First-principles data

SCAN+rVV10 gives a free-standing 2D crystal of platinum disulfide [Pbca] (2 layers) an EA of 3.73 eV.

DFT-r2SCAN gives a free-standing 2D crystal of uranyl fluoride [R-3m] (1 layer) an EA of 6.40 eV.

HISS+SOC gives a (11-20) film of KTl (about 11 Å thick) an EA of 2.43 eV.

DFT (LDA) gives a (100)-oriented surface of Cs₂NiH₄ [I4/mmm] (9.1 Å film) an EA of 1.66 eV.